hexagonal Co3Cu (P-6m2) by DFT (PBEsol) => formation energy per atom 0.07 eV per atom
tetragonal Co8Ir (I4/mmm) by SOGGA => formation energy per atom 0.04 eV per atom
trigonal Bi2PbO6 (P-31m) by WC (remark: doubtful: it includes the strain energy of another functional's geometry) => formation energy per atom -0.84 eV per atom
Pb2ZnS3 (Amm2) by r2SCAN meta-GGA => formation energy per atom -0.55 eV per atom
tetragonal Al5Ni2Ta (I4/mmm) by MACE-MPA-0 (machine-learned potential) => formation energy per atom -0.46 eV per atom
ZrTi2NbN4 (R3m) by SevenNet-0 (machine-learned potential) => formation energy per atom -1.54 eV per atom
trigonal SnCsSbBr6 (P312) by DFT (PBEsol) => formation energy per atom -1.09 eV per atom
Ni2Si3Ge (Pn-3m) by r2SCAN meta-GGA => formation energy per atom -0.26 eV per atom
PbCu2SiTe4 (I222) by DFT (PBEsol) => formation energy per atom -0.02 eV per atom
HfZrPtS6 (P3m1) by HSE06+D3(BJ) (remark: doubtful: it includes the strain energy of another functional's geometry) => formation energy per atom -1.39 eV per atom
orthorhombic Ir2Ru3Sc6 (Immm) by r2SCAN meta-GGA => formation energy per atom -0.73 eV per atom
tetragonal NiCoCaSi2 (I-4m2) by DFT (PBEsol) => formation energy per atom -0.67 eV per atom
tetragonal Zn2MnMgN (P4/mmm) by DFT-LDA (remark: not the ground state; doubtful: it includes the strain energy of another functional's geometry) => formation energy per atom 0.20 eV per atom
tetragonal Al6Ni2Co3Rh (I4/mmm) by mBEEF (remark: doubtful: it includes the strain energy of another functional's geometry) => formation energy per atom -0.83 eV per atom
Au9InSn2 (P-6m2) by DFT-LDA (remark: doubtful: it includes the strain energy of another functional's geometry) => formation energy per atom 0.04 eV per atom
tetragonal In2Cu2Ni2TiHf (I-4) by BLYP (remark: doubtful: it includes the strain energy of another functional's geometry) => formation energy per atom -0.09 eV per atom